Formula, System, Method, Remark, Isotropic hyperfine parameter a for zirconium-91 [MHz]
monoclinic ZrO2, "substitutional Y on the Zr site adjacent to substitutional Ge on the Zr site, charge 0, spin 1/2, about C1 symmetry, nucleus: Zr with 7 O at 2.07 to 2.21 Å, 2.18 Å from the atom with the most spin", PBEsol on HSE06 geometries, "a lower, rearranged state exists; the isotropic part is numerically unsure by about 3 MHz; the isotropic part lacks core polarization", 5.18